Calculated properties

Task: estimate the r2SCAN+rVV10 result for a freestanding sheet of rhombohedral boron monoselenide (BSe) [R-3m] (4-layer slab).
Answer: ionization energy 5.2 eV

Q: What does optPBE-vdW give for the (100) face of tetragonal PbLi2GeSe4 [I-42m] (t_film = 3.4 Å)?
A: The ionization energy is 5.8 eV.

Task: estimate the PBEsol result for the (010) face of monoclinic Y4N2S2Se [C2/m] (t_film = 5.7 Å).
Answer: ionization energy 4.1 eV

Experimentally, SiC (cubic, F-43m) has an ionisation energy of 7 eV (photoemission threshold).
Q: What does HISS give for a freestanding sheet of rhombohedral carborundum (SiC) [R3m] (1 ML)?
A: The ionization energy is 5.7 eV.

Q: What does HISS give for the (110) face of tetragonal ordered Cd0.5Hg0.5Te [I-42d] (t_film = 9.2 Å)?
A: The ionization energy is 5.8 eV.

Q: What does r²SCAN give for the (101) surface of InGaTe2 [I4/mcm] (5.2 Å film)?
A: The ionization energy is 4.7 eV.

Q: What does BEEF-vdW give for the (010) face of monoclinic HfLa2CaO6 [P21/c] (t_film = 9.0 Å)?
A: The ionization energy is 5.6 eV.

Task: estimate the r²SCAN result for the (100) face of monoclinic PdGdKO3 [C2/m] (t_film = 12.5 Å).
Answer: ionization energy 3.4 eV